First-principles data

* Ru_5/θ-TaN(0001) with 1 ML NH occupying the next N sites, most stable three-dimensional or standing geometry: DFT (PBEsol) (remark: an idealized termination) shortest Ru-Ru distance in the cluster 2.17 angstrom, shortest interatomic distance to N in the surface 2.04 angstrom, net Bader charge of the cluster 0.81 e, Hirshfeld-partitioned net spin moment on the supported cluster 1.8 μ_B, cluster/support interaction energy with the isolated cluster kept at its adsorbed geometry (positive for attraction) 6.62 eV
* orthorhombic Si2CN4 (silicon carbodiimide nitride) (space group Aea2, orthorhombic), interstitial Na atom: DFT (r2SCAN) (remark: this charge state isn't settled) Bader charge of the Na atom in charge state -1 0.89 e
* bare (100)-oriented silicon surface with asymmetric dimers in a primitive (2×2) pattern, P atom (bonded to 3 Cl, and to Si of the surface) of intact adsorbed PCl3, adsorbed at an areal density of 0.85/nm²: r²SCAN ΔSCF on r²SCAN+rVV10 geometries (remark: not checked against measurements; at best metastable, as a reacted form is lower) P 2p3/2 CLS in the initial-state approximation, relative to P bonded to 3 Cl in an isolated PCl3 molecule 1.41 eV
* silicon-doped Pca2_1 HfO2 (6.25% of cation sites) with the dopants filling neighbouring cation planes perpendicular to the polar c axis successively, stress-free Hf30Si2O64 supercell, uniform polarization switching through the Pbcm phase, oxygen passing through the cation planes: r²SCAN+rVV10 mean anion travel with respect to the cation sublattice 0.774 angstrom, average effective charge carried by an anion during switching -2.03 e
* wurtzite AlN doped with 25% La on the cation sites, with the dopants aligned in continuous columns along the c axis, variable-cell relaxation to zero stress, Al36La12N48 supercell: r²SCAN+rVV10 cell volume per cation 24.97 Å3, c/a lattice parameter ratio 1.594, mean internal coordinate u 0.3845
* gas-phase dissociation SiMe2(OSiMe3)2 → (CH3)3SiOSi(CH3)2OSi(CH2)(CH3)2 + H, parent molecule: octamethyltrisiloxane: B2GP-PLYP-D3(BJ)//ωB97X-D3(BJ) (remark: not checked against measurements) BDE at 0 K 4.22 eV
* zinc blende gallium arsenide, migration of the B interstitial, path: the lowest for long-range travel, charge +1: DFT (r2SCAN) migration energy barrier 0.75 eV
* gas-phase ion-pair formation e⁻ + (CH2SiCl2)2 → C2H4Cl3Si2⁺ (SMILES Cl[Si]1C[Si](Cl)(Cl)C1) (rearranged) + Cl⁻ + e⁻, parent molecule: 1,1,3,3-tetrachloro-1,3-disilacyclobutane: B2GP-PLYP-D3(BJ)//ωB97X-D3(BJ) (remark: not checked against measurements) thermodynamic energy threshold E_thr at 0 K 8.37 eV